- Cs3In5Ga4 (space group I-4m2): r2SCAN shifted to the HSE06 gap calculated offset of the absorption onset above the band gap 0.20 eV, E_onset (direct absorption, α = 10/μm) 0.95 eV, linear absorption coefficient (direct transitions, 589 nm) 70 per μm, maximum theoretical PV efficiency for a 0.5-micrometer-thick absorber (direct absorption only) 12.0 %